At the r²SCAN level, TaV4C5 [I4/m] shows a volume per atom of 9.4 Å³ per atom.